First-principles data

Within r2SCAN, Zn interstitial migration in tetragonal germanium oxide (path: the lowest for long-range travel along one line, charge +2) (remark: not checked against measurements) is found to have a lowest eigenvalue of the saddle-point elastic dipole tensor relative to the orientation-averaged ground state (positive for lattice expansion) of 0.2 eV, a second-largest eigenvalue of the migration dipole tensor P_sad − ⟨Pgs⟩, ground state averaged over its orientations, positive sign for dilation of 0.2 eV and a largest principal value of the saddle-point elastic dipole tensor relative to the orientationally averaged ground-state dipole tensor (positive for lattice expansion) of 0.7 eV.